Simulation summary

crystal	space group	method	remark	result
LiPt7	Fm-3m	r2SCAN	not checked against measurements	squared Drude plasma energy 49.0 eV²
PdCd	P4/mmm	RPBE	not checked against measurements	squared Drude plasma frequency (ħω_p)² along a 35.2 eV²; c-axis Drude plasma energy squared 65.1 eV²
HfPRu	P-62m	PBEsol	not checked against measurements; the lattice has imaginary phonons at 295 K in one or more functionals	squared Drude plasma frequency (ħω_p)² along a 4.06 eV²; c-axis Drude plasma energy squared 20.0 eV²
rock-salt tin monoarsenide	Fm-3m	PBEsol	not checked against measurements	squared Drude plasma energy 78.8 eV²
CPbTi2	P6_3/mmc	r²SCAN+SOC	not checked against measurements	squared Drude plasma frequency (ħω_p)² along a 24.7 eV²; c-axis Drude plasma energy squared 4.12 eV²
half-Heusler NiSbZn	-	r2SCAN	not checked against measurements	squared Drude plasma energy 45.9 eV²
Hf2PbC	P63/mmc	r²SCAN+SOC	not checked against measurements	squared Drude plasma frequency (ħω_p)² along a 34.4 eV²; c-axis Drude plasma energy squared 4.59 eV²
AlCNb2 MAX phase	-	RPBE	not checked against measurements	squared Drude plasma frequency (ħω_p)² along a 26.8 eV²; c-axis Drude plasma energy squared 6.07 eV²
B2 IrAl	Pm-3m	RPBE	not checked against measurements	squared Drude plasma energy 18.9 eV²
Cu2Si2Sr	I4/mmm	r²SCAN+SOC	not checked against measurements	squared Drude plasma frequency (ħω_p)² along a 29.6 eV²; c-axis Drude plasma energy squared 42.2 eV²
AuGaLi2	F-43m	RPBE	not checked against measurements	squared Drude plasma energy 53.6 eV²
CsCl-type AgLi	-	r²SCAN+SOC	not checked against measurements	squared Drude plasma energy 58.9 eV²
D019 Ir3Mo	-	r²SCAN+SOC	not checked against measurements	squared Drude plasma frequency (ħω_p)² along a 25.6 eV²; c-axis Drude plasma energy squared 28.3 eV²
CaNiN	P42/mmc	r2SCAN	not checked against measurements	squared Drude plasma frequency (ħω_p)² along a 24.4 eV²; c-axis Drude plasma energy squared 0.671 eV²
Heusler LiAg2In	Fm-3m	r²SCAN+SOC	not checked against measurements	squared Drude plasma energy 68.7 eV²
alpha-moly disilicide	I4/mmm	r²SCAN+SOC	not checked against measurements	squared Drude plasma frequency (ħω_p)² along a 4.56 eV²; c-axis Drude plasma energy squared 6.78 eV²